r2SCAN run on La4IrIn2 (C2/m) finished: states at the Fermi level per eV per atom of its element (La 5d) = 1.02, states at the Fermi level per eV per atom of its element (La 4f) = 0.11, states at the Fermi level per eV per atom of its element (Ir 5d) = 0.24, states at the Fermi level per eV per atom of its element (In 5s) = 0.035, states at the Fermi level per eV per atom of its element (In 5p) = 0.84